Simulation summary

## Hf3Zr3CN5 in No. 25, neutral nitrogen vacancy defect (site 5 of 5), 24-atom host supercell, chemical potentials taken from the elemental phases
DFT-HSE06 results
remark: doubtful: it includes the strain energy of another functional's geometry
defect formation enthalpy ΔHf: 3.2 eV

## CsNaHgTe2 in No. 12, neutral sodium vacancy defect, 30-atom host supercell, chemical potentials taken from the elemental phases
DFT-HSE06 results
remark: doubtful: it includes the strain energy of another functional's geometry
defect formation enthalpy ΔHf: 2.9 eV

## IrCuAl6 in P4/mmm, neutral Al-on-Ir antisite, 32-atom cell, from the pure elements
BEEF-vdW results
remark: doubtful: it includes the strain energy of another functional's geometry
defect formation enthalpy ΔHf: 1.8 eV

## In2GaAl2N5 in No. 119, neutral nitrogen vacancy defect (next to 2 Al and 2 Ga), 50-atom host supercell, chemical potentials taken from the elemental phases
r²SCAN+D4 results
defect formation enthalpy ΔHf: 4.6 eV

## HfZrCS in No. 164, neutral interstitial carbon, 32-atom host supercell, chemical potentials taken from the elemental phases
r²SCAN-L results
remark: doubtful: it includes the strain energy of another functional's geometry
defect formation enthalpy ΔHf: 2.8 eV

## TiTa3Mn8 in No. 156, neutral manganese vacancy defect (site 1 of 4), 36-atom host supercell, chemical potentials taken from the elemental phases
DFT-r2SCAN results
remark: doubtful: the cells may be in different spin or electronic states, so their differences needn't come from the stated change
defect formation enthalpy ΔHf: 1.9 eV

## SrPd4Si in No. 51, neutral strontium vacancy defect, 24-atom host supercell, chemical potentials taken from the elemental phases
DFT-PBEsol results
defect formation enthalpy ΔHf: 3.9 eV

## Pb4SnS4Se in No. 8, neutral fluorine interstitial defect, 30-atom host supercell, chemical potentials taken from the elemental phases
DFT-r2SCAN results
defect formation enthalpy ΔHf: -2.3 eV

## CoAuIn3 in No. 156, neutral cobalt vacancy defect, 30-atom host supercell, chemical potentials taken from the elemental phases
DFT-HSE06 results
remark: doubtful: it includes the strain energy of another functional's geometry
defect formation enthalpy ΔHf: -0.6 eV

## HgZn3STe3 in No. 156, neutral mercury antisite on the sulfur site, 32-atom host supercell, chemical potentials taken from the elemental phases
DFT-HSE06 results
remark: doubtful: it includes the strain energy of another functional's geometry
defect formation enthalpy ΔHf: 3.5 eV

## Zr3Pd4P4 in Immm, neutral P interstitial, 33-atom cell, from the pure elements
DFT-HSE06 results
remark: doubtful: it includes the strain energy of another functional's geometry
defect formation enthalpy ΔHf: 1.3 eV

## FeCoNiGa in No. 119, neutral iron antisite on the gallium site, 32-atom host supercell, chemical potentials taken from the elemental phases
PET-OMat-S (machine-learned potential) results
defect formation enthalpy ΔHf: 0.9 eV

## AgCu2Al4 in No. 166, neutral silver vacancy defect, 28-atom host supercell, chemical potentials taken from the elemental phases
DFT-HSE06 results
remark: doubtful: it includes the strain energy of another functional's geometry
defect formation enthalpy ΔHf: 0.7 eV

## Au3In4 in C2/m, neutral In vacancy (10-fold site), 28-atom cell, Au-rich
r²SCAN+SOC results
remark: doubtful: it includes the strain energy of another functional's geometry
defect formation enthalpy ΔHf: 0.5 eV

## SnPt3Se8 in No. 164, neutral platinum vacancy defect (site 2 of 2), 36-atom host supercell, chemical potentials taken from the elemental phases
PET-OMAD-S (machine-learned potential) results
remark: doubtful: it includes the strain energy of another functional's geometry
defect formation enthalpy ΔHf: 3.1 eV

## ScIn2N3 in No. 71, neutral indium vacancy defect, 30-atom host supercell, chemical potentials taken from the elemental phases
DFT-r2SCAN results
defect formation enthalpy ΔHf: 4.9 eV

## Nb3V2CN4 in No. 156, neutral niobium vacancy defect (site 3 of 3), 40-atom host supercell, chemical potentials taken from the elemental phases
PET-MAD-S 1.6 (machine-learned potential) results
defect formation enthalpy ΔHf: 4.1 eV

## Co2AuTe4 in No. 141, neutral oxygen interstitial defect, 28-atom host supercell, chemical potentials taken from the elemental phases
DFT-HSE06 results
remark: doubtful: it includes the strain energy of another functional's geometry
defect formation enthalpy ΔHf: -0.1 eV

## Ca2Cu3NiAs4 in No. 115, neutral copper antisite on the calcium site, 30-atom host supercell, chemical potentials taken from the elemental phases
DFT (LDA) results
remark: doubtful: it includes the strain energy of another functional's geometry
defect formation enthalpy ΔHf: 3.9 eV

## TiRhCuAl in No. 216, neutral copper vacancy defect, 32-atom host supercell, chemical potentials taken from the elemental phases
r²SCAN+D3(BJ) results
defect formation enthalpy ΔHf: 0.8 eV

## Ge7Si3C4 in No. 8, neutral interstitial germanium, 42-atom host supercell, chemical potentials taken from the elemental phases
DFT (LDA) results
remark: doubtful: it includes the strain energy of another functional's geometry
defect formation enthalpy ΔHf: 1.5 eV

## Hf2Ti2VN5 in No. 166, neutral hafnium antisite on the vanadium site, 40-atom host supercell, chemical potentials taken from the elemental phases
r²SCAN-L results
remark: doubtful: it includes the strain energy of another functional's geometry
defect formation enthalpy ΔHf: -1.6 eV

## UCoGa5 in P4/mmm, neutral Ga vacancy (12-fold site), 28-atom cell, from the pure elements
DFT-PBEsol results
defect formation enthalpy ΔHf: 2.3 eV

## Ru2RhPt in No. 99, neutral platinum antisite on the rhodium site, 32-atom host supercell, chemical potentials taken from the elemental phases
DFT-PBEsol results
defect formation enthalpy ΔHf: -0.1 eV

## Ge8S3Se5 in No. 1, neutral germanium vacancy defect (site 1 of 6), 32-atom host supercell, chemical potentials taken from the elemental phases
DFT (LDA) results
defect formation enthalpy ΔHf: 1.5 eV

## CmPd3 in No. 221, neutral palladium-on-Cm substitution, cell size: 32 atoms, μCm at the Cm-rich limit
DFT-PBEsol results
defect formation enthalpy ΔHf: 5.0 eV

## Y2CoNiB2N2 in No. 115, neutral interstitial cobalt, 32-atom host supercell, chemical potentials taken from the elemental phases
DFT-PBEsol results
defect formation enthalpy ΔHf: 4.8 eV

## CuS2 in No. 166, neutral copper antisite on the sulfur site, Cu-rich limit, 24-atom supercell
PET-OMAD-S (machine-learned potential) results
defect formation enthalpy ΔHf: 0.8 eV

## Ba6NO3F2 in No. 12, neutral barium vacancy defect (site 2 of 2), 36-atom host supercell, chemical potentials taken from the elemental phases
r²SCAN+D4 results
defect formation enthalpy ΔHf: 0.8 eV

## Mg14NbCu in No. 187, neutral magnesium vacancy defect (next to 10 Mg and 2 Nb), 48-atom host supercell, chemical potentials taken from the elemental phases
PET-OMat-S (machine-learned potential) results
defect formation enthalpy ΔHf: 1.4 eV

## In3Ga2Al2P7 in No. 160, neutral phosphorus vacancy defect (site 5 of 7), 42-atom host supercell, chemical potentials taken from the elemental phases
DFT-r2SCAN results
defect formation enthalpy ΔHf: 3.3 eV

## InAl3As3Sb in Amm2, neutral Al vacancy (next to 2 As and 2 Sb), 32-atom cell, from the pure elements
DFT-HSE06 results
remark: doubtful: it includes the strain energy of another functional's geometry
defect formation enthalpy ΔHf: 3.7 eV